- the reaction Ru(Me-amd)2* → Ru(CH3NC(CH3)NCH2)(Me-amd)* + H* on Ru(10-15), Me-amd: N,N'-dimethylacetamidinate: RPBE//rev-vdW-DF2 (remark: the barrier may be far too high, as the path may not begin at the reactant's lowest pose) forward barrier E_a,fwd, referenced to the adsorbed reactant 0.93 eV
- the reaction Rh(CH2CHCH2)(CO)2* → Rh(CO)2* + CH2CHCH2* on Rh(111) precovered with 6.0 NH per nm², 1.01 nm² cell: RPBE//rev-vdW-DF2 (remark: the layer rearranges into a higher form than its reference, and a lower one may exist; the barrier may be too high, as the path starts above the reactants' lowest state; DFT didn't follow the whole path) forward barrier E_a,fwd, referenced to the adsorbed reactant 1.73 eV